Simulation summary

At the r²SCAN level, P on Si's site next to P on Si's site in β-Si3N4 [P63/m] (net spin 1 μB at charge +1 and 0 μB at charge 0, in a metastable form at charge +1) (remark: it has rearranged away from the named sites; one charge is never the lowest (negative U); from an extrapolated curve; such barriers missed their lab check, and real ones can be far lower) shows a classical thermal barrier for electron capture from the 1D configuration-coordinate model, starting charge state +1 of 0.93 eV.
According to DD-r2SCAN, C on O's site in wurtzite ZnO [P63mc] (net spin 1 μB at charge +3 and 0 μB at charge +2, in a metastable form at charge +3) (remark: one charge is never the lowest (negative U); from an extrapolated curve; such barriers missed their lab check, and real ones can be far lower) has a classical thermal barrier for electron capture from the 1D configuration-coordinate model, starting charge state +3 of 0.19 eV.
At the DD-r2SCAN level, Cu incorporated on the Zn sublattice in sphalerite ZnTe (M_tot = 1 μ_B at q = 0, M_tot = 0 μ_B at q = -1) (remark: from an extrapolated curve; such barriers missed their lab check, and real ones can be far lower) shows a classical barrier to hole trapping by the defect in charge state -1, from configuration-coordinate curves of 0.25 eV.
According to HISS, Se on O's site in monoclinic ZrO2 [P21/c] (on the O site with 3 Zr neighbours at a mean 2.09 Å, net spin 1 μB at charge +3 and 0 μB at charge +2) (remark: it has rearranged away from the named sites; one charge is never the lowest (negative U); the host also self-traps holes; such barriers missed their lab check, and real ones can be far lower) has a classical barrier to hole trapping by the defect in charge state +2, from configuration-coordinate curves of 0.16 eV and a Marcus barrier for hole capture in charge state +2 of 0.11 eV.
According to HSE06, W incorporated on the In sublattice paired with a native O interstitial in indium gallium zinc oxide (InGaZnO₄) [P2/m] (ordered-cation cell, In site, coordination number 6 (O), d_avg = 2.19 Å, M = 0 μB (q = +3), M = 1 μB (q = +2), metastable at q = +3) (remark: a lower electronic state was found; one charge is never the lowest (negative U); the carrier changes its orbital on the way; such barriers missed their lab check, and real ones can be far lower) has a classical thermal barrier for electron capture from the 1D configuration-coordinate model, starting charge state +3 of 0.00 eV and a classical barrier to hole trapping by the defect in charge state +2, from configuration-coordinate curves of 0.22 eV.
At the HSE06 level, C incorporated on the Si sublattice paired with a vacancy on the O sublattice in α-quartz SiO₂ (total magnetic moment 0 μB for q = +2 and 1 μB for q = +1, metastable configuration at q = +1) (remark: one charge is never the lowest (negative U); an unsure charge correction; such barriers missed their lab check, and real ones can be far lower) shows a classical barrier to hole trapping by the defect in charge state +1, from configuration-coordinate curves of 0.40 eV and a Marcus barrier for hole capture in charge state +1 of 0.47 eV.
At the HSE06 level, N on O's site in hexagonal La2O3 [P-3m1] (net spin 0 μB at charge +7 and 1 μB at charge +6, in a metastable form at charge +6) (remark: it has rearranged away from the named sites; one charge is never the lowest (negative U); an unsure charge correction; the carrier changes its orbital on the way; the host also self-traps holes; such barriers missed their lab check, and real ones can be far lower) shows a classical barrier to hole trapping by the defect in charge state +6, from configuration-coordinate curves of 2.23 eV and a Marcus barrier for hole capture in charge state +6 of 1.39 eV.
According to r²SCAN, a vacancy on the Si sublattice in ZrSiO₄ [I4₁/amd] (M_tot = 1 μ_B at q = -3, M_tot = 0 μ_B at q = -4) (remark: one charge is never the lowest (negative U); such barriers missed their lab check, and real ones can be far lower) has a classical thermal barrier for electron capture from the 1D configuration-coordinate model, starting charge state -3 of 0.52 eV and a Marcus barrier for electron capture in charge state -3 of 0.81 eV.
According to DD-r2SCAN, Hf incorporated on the Ga sublattice in zincblende GaP [F-43m] (M_tot = 0 μ_B at q = +1, M_tot = 1 μ_B at q = 0) (remark: from an extrapolated curve; such barriers missed their lab check, and real ones can be far lower) has a classical thermal barrier for electron capture from the 1D configuration-coordinate model, starting charge state +1 of 1.31 eV.
According to HSE06, Sr incorporated on the Hf sublattice in hafnium zirconium oxide (HfZrO₄) [Pc] (M_tot = 1 μ_B at q = -1, M_tot = 0 μ_B at q = -2) (remark: one charge is never the lowest (negative U); the host also self-traps holes; from an extrapolated curve; such barriers missed their lab check, and real ones can be far lower) has a classical barrier to hole trapping by the defect in charge state -2, from configuration-coordinate curves of 0.01 eV and a Marcus barrier for hole capture in charge state -2 of 0.03 eV.
At the HISS level, Au incorporated on the Si sublattice in beta-SiC (M_tot = 2 μ_B at q = +1, M_tot = 3 μ_B at q = 0) (remark: such barriers missed their lab check, and real ones can be far lower) shows a classical barrier to hole trapping by the defect in charge state 0, from configuration-coordinate curves of 0.23 eV and a Marcus barrier for hole capture in charge state 0 of 0.19 eV.
According to HSE06, N on O's site next to a vacancy of O in monoclinic HfO2 [P21/c] (on the O site with 4 Hf neighbours at a mean 2.20 Å and the O site with 3 Hf neighbours at a mean 2.08 Å, net spin 0 μB at charge +1 and 1 μB at charge 0) (remark: such barriers missed their lab check, and real ones can be far lower) has a classical thermal barrier for electron capture from the 1D configuration-coordinate model, starting charge state +1 of 0.07 eV and a Marcus barrier for electron capture in charge state +1 of 0.05 eV.
According to HISS, substitutional N paired with substitutional Se in diamond cubic Si (M_tot = 0 μ_B at q = +1, M_tot = 1 μ_B at q = 0) (remark: depends on the cell's size; such barriers missed their lab check, and real ones can be far lower) has a classical thermal barrier for electron capture from the 1D configuration-coordinate model, starting charge state +1 of 0.05 eV and a Marcus barrier for electron capture in charge state +1 of 0.03 eV.
At the DD-r2SCAN level, Si on Al's site next to a vacancy of N in wurtzite AlN [P63mc] (net spin 1 μB at charge -1 and 0 μB at charge -2, in a metastable form at charge -1) (remark: one charge is never the lowest (negative U); such barriers missed their lab check, and real ones can be far lower) shows a classical thermal barrier for electron capture from the 1D configuration-coordinate model, starting charge state -1 of 0.12 eV and a Marcus barrier for electron capture in charge state -1 of 0.04 eV.
According to HSE06, Au incorporated on the Ga sublattice in β-Ga₂O₃ (Ga site with O coordination number 6 and average bond distance 2.00 Å, supercell moment 0 μB for charge 0, 1 μB for charge -1) (remark: such barriers missed their lab check, and real ones can be far lower) has a classical thermal barrier for electron capture from the 1D configuration-coordinate model, starting charge state 0 of 0.03 eV and a Marcus barrier for electron capture in charge state 0 of 0.03 eV.
According to HSE06, Ru incorporated on the In sublattice in bixbyite In₂O₃ [Ia-3] (In site with O coordination number 6 and average bond distance 2.18 Å, supercell moment 3 μB for charge +2, 2 μB for charge +1) (remark: the host also self-traps holes; such barriers missed their lab check, and real ones can be far lower) has a classical barrier to hole trapping by the defect in charge state +1, from configuration-coordinate curves of 0.15 eV and a Marcus barrier for hole capture in charge state +1 of 0.13 eV.